First-principles data

[SG4] orthorhombic Cd₃Be₂Se₅ (Imm2): hole mass (harmonic mean over directions) = 0.632 m_e, shear modulus (Hill average) = 23.05 GPa, Young's modulus (Hill average) = 60.95 GPa, Poisson's ratio (Hill average) = 0.322, longitudinal speed of sound in a polycrystal = 4.020 km/s